First-principles data

According to HSE06 on r2SCAN geometries, a Ga atom (bonded to 4 O and 1 H; to 5 O without the defect; 1.56 Å from the defect) at an O vacancy holding one H (charge -1; as H on metal; the missing O was bonded to 2 In and 1 Ga; nearest metals Ga at 1.6 Å, In at 1.6 Å, In at 2.8 Å, Ga at 3.2 Å and Zn at 3.5 Å) in amorphous In-Ga-Zn oxide (In:Ga:Zn = 2:1:2) (remark: such values missed their lab check; a learned potential made the glass; it may ionize in a larger cell; metals trap two of the electrons, and in HSE06 such forms are almost never as stable as charge +1) has a ⁷¹Ga NMR quadrupolar coupling parameter C_Q of 15.5 MHz.

At the HISS level, an O vacancy with 2 F atoms added near the interface between amorphous SiO2 and β-Ga2O3(-201) (distance into β-Ga2O3 from interface 1: 1.0 Å) (remark: one site in one model; not checked against measurements) shows a passivation reaction energy (negative if exothermic) exchanging atoms with F2 molecules (Fermi level at mid-gap of β-Ga2O3) of -7.64 eV and a passivation reaction energy (negative if exothermic) from 2 HF, releasing H2 (Fermi level at mid-gap of β-Ga2O3) of -1.56 eV.